DFT results

amorphous InGaZnO₄ quenched at 3 K/ps, O atom (of a hydroxyl; neighbours In at 2.19 Å (which has 6 O), In at 2.20 Å (5 O), In at 2.29 Å (5 O); H at 0.997 Å; 1.0 Å from the defect) at interstitial H (charge +1; as a hydroxyl; nearest metals In at 2.5 Å, In at 2.7 Å, In at 2.7 Å, Zn at 2.7 Å and Ga at 2.7 Å) by r2SCAN with a full core hole (remark: such values missed their lab check; a learned potential made the glass) -> O K-edge XANES onset shift (same atom, with defect minus without) 2.13 eV, defect-induced shift of the same atom's O K-edge absorption centroid 0.89 eV